When Ca3HgO4 in Pmmn is calculated with strained cells' stresses (r2SCAN), the P-wave modulus (AMSET input) is 131 GPa.

When MgBeSi₂P₄ in I4̄, tetragonal (temperature: 600, carriers: electrons, doping: 19) is calculated with r²SCAN, the P-wave modulus (AMSET input) is 157 GPa.